Compound; Case; Functional; Remark; Result
H2O(ads) → OH(ads) + H(ads) on Ru(0001) at an O precoverage of 11.8 nm⁻²; 1.02 nm² cell; harmonic transition-state theory on r²SCAN+rVV10//rev-vdW-DF2; the same calculation in rev-vdW-DF2 missed its lab check on clean surfaces' barriers; "common logarithm of the rate constant of the back reaction in s⁻¹ per site, at 300 °C and unit coverages 8.6; log10 of the reactive sticking probability at 300 °C, assuming no blocking by the layer -4.8"
the reaction HCl* → Cl* + H* on Mo(110) precovered with 10.7 O per nm²; 1.12 nm² cell; harmonic transition-state theory on r²SCAN+rVV10//rev-vdW-DF2; "the same calculation in rev-vdW-DF2 missed its lab check on clean surfaces' barriers; the layer rearranges into a lower form than its reference; the layer has a lower arrangement that the search missed; the saddle is mainly another motion than the bond's breaking"; common logarithm of the rate constant of the back reaction in s⁻¹ per site, at 300 °C and unit coverages -4.9